Computed values

[transition-state theory on optB88-vdW//r2SCAN+rVV10] non-crystalline Si3N4 with 4.3 surface NH2 and 4.3 surface NH per square nanometer, reaction N-H* + Ru(EtCp)(NC4H4) → N-Ru(EtCp)* + pyrrole (Ru(EtCp)(NC4H4) = (ethylcyclopentadienyl)(pyrrolyl)ruthenium) at a full inhibitor layer of acetylacetone (enol) (bound by Hacac + NH2* → C5H7O2* + NH3; 3.4 per nm²), 1.16 nm² supercell, gas pressure 10 Pa (remark: not checked against measurements; from a constrained structure, not a true saddle; its edge-sharing tetrahedra may be unusually reactive; one patch of a glass that a learned potential made; the slab has a lower form; with estimated vibrations): Arrhenius activation energy of the reaction from the adsorbed state (250 °C) = 5.75 eV, log10 of the rate constant of the reaction from the adsorbed state in s⁻¹ (250 °C) = -43.1, log10 of the reaction probability per collision (250 °C) = -53.5
[PBEsol ΔSCF on r2SCAN+rVV10 geometries] pristine surface of amorphous InGaZnO4, surface Zn atom (bonded to H and 3 O; 1.4 Å below the adsorbate-free surface's top heavy atom) beside reacted SiH3(NiPr2) (split into C6H16NSi (on Ga and O) and H (on Zn)), coverage = 0.86/nm2 (remark: its lab check passed, but had no case like this; one small patch, and a learned potential made the glass; other products may be lower): core-level Zn 2p3/2 binding-energy shift (relative to the substrate's own line) = -0.16 eV